r2SCAN run on Al2AmCmO6 [Imm2] finished: mean Bader charge on aluminum atoms = 2.60 e, mean Bader charge on americium atoms = 2.08 e, average QTAIM charge on Cm = 2.11 e, mean Bader charge on oxygen atoms = -1.56 e
r2SCAN run on Cs3RbCd2F9 [P-3m1] finished: mean Bader charge on cesium atoms = 0.92 e, mean Bader charge on rubidium atoms = 0.90 e, mean Bader charge on cadmium atoms = 1.56 e, mean Bader charge on fluorine atoms = -0.76 e
r2SCAN run on orthorhombic Nd2TiO5 [Pnma] finished: mean Bader charge on neodymium atoms = 2.23 e, mean Bader charge on titanium atoms = 2.27 e, mean Bader charge on oxygen atoms = -1.34 e
r2SCAN run on hexagonal Y2CuSi3 [P6/mmm] finished: mean Bader charge on yttrium atoms = 1.65 e, mean Bader charge on copper atoms = -0.87 e, mean Bader charge on silicon atoms = -0.81 e
r2SCAN run on Sr2ZnRhO6 [P21/c] finished: mean Bader charge on strontium atoms = 1.64 e, mean Bader charge on zinc atoms = 1.43 e, mean Bader charge on rhodium atoms = 1.96 e, mean Bader charge on oxygen atoms = -1.11 e
r²SCAN+rVV10 run on cubic Cs2CuAmCl6 [Fm-3m] finished: mean Bader charge on cesium atoms = 0.87 e, mean Bader charge on copper atoms = 0.83 e, mean Bader charge on americium atoms = 1.86 e, mean Bader charge on chlorine atoms = -0.74 e
r2SCAN run on trigonal Pu2H3Cl [P-3m1] finished: mean Bader charge on plutonium atoms = 1.39 e, mean Bader charge on hydrogen atoms = -0.64 e, mean Bader charge on chlorine atoms = -0.86 e
r²SCAN+U+rVV10 run on rhombohedral Na3Li3MnBr8 [R-3m] finished: mean Bader charge on sodium atoms = 0.87 e, mean Bader charge on lithium atoms = 0.91 e, mean Bader charge on manganese atoms = 1.35 e, mean Bader charge on bromine atoms = -0.84 e
r2SCAN run on rhombohedral Zr2Zn16In [R3m] finished: mean Bader charge on zirconium atoms = 1.43 e, mean Bader charge on zinc atoms = -0.17 e, mean Bader charge on indium atoms = -0.15 e
r²SCAN+rVV10 run on C12H24MnN10O8 [P-1] finished: mean Bader charge on manganese atoms = 1.58 e, mean Bader charge on carbon atoms = 0.36 e, mean Bader charge on oxygen atoms = -1.29 e, mean Bader charge on nitrogen atoms = -0.64 e, mean Bader charge on hydrogen atoms = 0.45 e
r2SCAN run on cubic Rh6Al2B [Fm-3m] finished: mean Bader charge on rhodium atoms = -0.67 e, mean Bader charge on aluminum atoms = 1.86 e, mean Bader charge on boron atoms = 0.29 e
r²SCAN+rVV10 run on monoclinic C3HF6KO4S2 [C2/c] finished: mean Bader charge on potassium atoms = 0.91 e, mean Bader charge on hydrogen atoms = 0.17 e, mean Bader charge on carbon atoms = 1.03 e, mean Bader charge on oxygen atoms = -1.39 e, mean Bader charge on sulfur atoms = 2.69 e, mean Bader charge on fluorine atoms = -0.67 e